Formula & Symmetry & System & Method & Remark & Calculated band-gap energy [eV] \\
\hline
Ta$_4$RhIn & I422, No. 97 & - & DFT-LDA & - & 0.00 \\
Ge$_5$S$_7$ & C2/m, No. 12 & - & vdW-DF-cx & - & 0.00 \\
MgZn2Cl6 & C2/m & - & GW (G₀W₀@PBE) & - & 6.60 \\
Ga$_4$AlN$_3$As$_2$ & Cm, No. 8 & constrained to the In$_4$AlN$_3$As$_2$ lattice & r2SCAN meta-GGA & - & 0.00 \\
SiI$_3$At & Pmn2$_1$, No. 31 & at 6 GPa & HSE06+D3 & - & 1.97 \\
MnRh$_3$O$_8$ & R$\bar{3}$m, No. 166 & - & GAM & doubtful & 0.00 \\
CsNaBi2Ti4O12 & Amm2 & -1% biaxial strain in the (001) plane & r2SCAN meta-GGA & - & 2.91 \\
Cs$_2$BaZn$_2$S$_4$ & C2/m, No. 12 & - & HSE06 hybrid DFT & - & 3.30 \\